## pristine TiN (100) facet, surface Ti atom (bonded to 5 N, and to Cl and Ti of the adsorbate; level with the adsorbate-free surface's top heavy atom) beside the adsorbed product of the step TiCl4 → TiCl3* + Cl*, adsorption density 0.86 nm⁻²
PBEsol ΔSCF on r²SCAN+rVV10 geometries results
remark: its lab check passed, but had no case like this; not fully relaxed in its magnetic state; its calibration, in a metal, may not carry over; the product may have lower forms
Ti 2p3/2 binding energy (referenced to the Fermi level, calibrated to one measured line): 454.67 eV

## bare TiSi2 (001) substrate (C54 phase), surface Ti atom (bonded to 8 Si, and to Cl of the adsorbate; 0.1 Å above the adsorbate-free surface's top heavy atom; one of 2 alike) beside reacted PCl3 (split into P (on Si and Ti) and 3 × Cl (on Ti)), adsorption density 0.64 nm⁻²
RPBE ΔSCF on r²SCAN+rVV10 geometries results
remark: its lab check passed, but had no case like this; the thin slab distorts; the surface is metastable, as it has a lower form; its calibration, in a metal, may not carry over; other products may be lower
Ti 2p3/2 binding energy (referenced to the Fermi level, calibrated to one measured line): 454.20 eV

## bare TiO2 anatase (101) surface, surface Ti atom (bonded to 5 O, and to Cl of the adsorbate; 0.8 Å below the adsorbate-free surface's top heavy atom; one of 2 alike) beside intact adsorbed MoOCl4, adsorption density 0.86 nm⁻²
HSE06 ΔSCF on r²SCAN+rVV10 geometries results
remark: its lab check passed, but had no case like this; partly dissociated, with a bond stretched by over 18%; its calibration, in a metal, may not carry over; at best metastable, as a reacted form is lower; less sure for a transition metal in a compound
binding energy E_b of the titanium 2p3/2 level with respect to the vacuum level of the surface without adsorbates (calibrated to one measured line): 463.55 eV